Formula  Symmetry  System  Theory  Result
In3AsSe2S  Pmn21  (010) surface, ending in InAs over InS  r2SCAN+rVV10  out-of-plane displacement of outer arsenic atoms (positive away from the slab centre) 0.22 angstrom; out-of-plane displacement of outer indium atoms (positive away from the slab centre) -0.69 angstrom
theta-CuGa2  P4/mmm  (101) surface, ending in Ga over Cu  r2SCAN  out-of-plane displacement of outer gallium atoms (positive away from the slab centre) -0.28 angstrom
Bi1 Nb1 O4  #2  (011) surface plane, top layer O, then O and O  r2SCAN  out-of-plane displacement of outer oxygen atoms (positive away from the slab centre) 0.33 angstrom
C12H36AgBiI12N4  #2  (001) surface plane, top layer I, then I and H  r2SCAN+rVV10  out-of-plane displacement of outer iodine atoms (positive away from the slab centre) -0.17 angstrom